First-principles data

r2SCAN gives an O atom (bonded to 2 In, 1 Ga and 1 Zn; 3.25 Å from the defect) at interstitial H (charge +1; as a hydroxyl; nearest metals Zn at 2.2 Å, Zn at 2.4 Å, Zn at 2.7 Å, In at 2.7 Å and In at 2.9 Å) in InGaZnO4 with an amorphous structure (remark: not checked against measurements; a learned potential made the glass; without the cell's charged background, about 0.2 eV higher per unit of positive charge; with the core hole its sign may differ) an O 1s binding energy shift in the initial-state approximation, relative to the O mean in the pristine film of -0.18 eV and an O 1s BE shift (initial state only, same atom, defective minus pristine) of 0.15 eV.